Al3 Au1 Ca3 Ge2 (space group #189) by DFT (r2SCAN) => volume 20.6 Å³ per atom
La3Mg7Cu4 (space group C2/m) by DFT (r2SCAN) => mean Bader basin volume (La) 26.7 Å³, mean Bader basin volume (Mg) 11.5 Å³, mean Bader basin volume (Cu) 38.6 Å³
Bi1 Gd1 Pt1 (space group #216) by r2SCAN+rVV10 => shear modulus 45.5 GPa, Young's modulus 118 GPa, Poisson ratio 0.30, density 12.3 g/cm³, hydrostatic bulk modulus 99.2 GPa, universal anisotropy index 0.02
antiperovskite Ba₃SnO (space group #221) by r2SCAN+rVV10 => shear modulus 29.1 GPa, Young's modulus 71.1 GPa, Poisson ratio 0.22, density 5.65 g/cm³, hydrostatic bulk modulus 42.6 GPa, universal anisotropy index 0.01
Co4 Hf3 P4 (space group #71) by DFT (r2SCAN) => nearest neighbours (Co–P) 2.21 Å, nearest neighbours (Hf–P) 2.63 Å
Cl6 Na1 Rb2 Rh1 (space group #164) by r2SCAN+rVV10 => nearest neighbours (Rh–Cl) 2.36 Å, nearest neighbours (Na–Cl) 2.68 Å, nearest neighbours (Rb–Cl) 3.38 Å
FrGaS2 (space group C2/c) by hybrid DFT (HSE06) => computed band gap 4.15 eV
H2 S1 Zr1 (space group #160) by DFT (r2SCAN) => mean electron mass 0.54 electron masses
Ce1 La3 N6 Nd2 (space group #12) by DFT (r2SCAN) => mean interband ε2 from 800 to 2500 nm 4.9
Co1 S2 (space group #62) by hybrid DFT (HSE06) => computed least direct gap 1.19 eV, computed band gap with spin-orbit coupling 0.84 eV, computed least direct gap with spin-orbit coupling 1.19 eV [experiment: Co1 S2 (Pa-3): band gap = 0 eV (a metal, no gap)]
Au1 Cr1 S2 (space group #160) by DFT (r2SCAN) => nearest neighbours (Au–S) 2.30 Å, nearest neighbours (Cr–S) 2.39 Å
Ga10 La2 Ni1 (space group #139) by DFT (r2SCAN) => states at the Fermi level per eV per atom of its element (La 5d) 0.23, states at the Fermi level per eV per atom of its element (La 4f) 0.11, states at the Fermi level per eV per atom of its element (Ni 3d) 0.29, states at the Fermi level per eV per atom of its element (Ga 4s) 0.052, states at the Fermi level per eV per atom of its element (Ga 4p) 0.14